compound, case, method, remark, C_Q(¹⁷O) [MHz]
amorphous InGaZnO4 with a low mass density of 4.75 g cm⁻³, "O atom (bonded to 3 In and 1 Zn at 1.90 to 2.24 Å), defect-free, quenched sample 6", LAK on r2SCAN geometries, such values missed their lab check; a learned potential made the glass, 1.82